formula & case & method & remark & work function shift ΔΦ on coating (vacuum-level step, excluding band bending) [eV] \\
\hline
rutile TiO$_2$, clean (110) surface & ordered monolayer of the thiol C11H25NS (R-SH → RS* + H*, R = 11-aminoundecyl, H* on a surface anion), packing density 2.61 molecules/nm², 1 per supercell & rev-vdW-DF2 & this kind of calculation missed its lab check; sensitive to the slab's thickness; such changes were mostly too negative & -1.43 \\